Computed values

With r2SCAN, we obtain for Y substituting for Zr in ZrTa2SiC4 (P3m1) (1 in 4) a substitution energy of 0.7 eV.